GGA-PBEsol predicts that HfZrTi2Si8 (C222) has a distance from titanium to the furthest atom in its first coordination sphere of 2.879 Å.
SevenNet-l3i5 (machine-learned potential) gives HfMo3O8 (Immm) a wavenumber of the lowest-lying optical phonon at the Brillouin zone centre (negative if imaginary) of -111.5 cm^-1.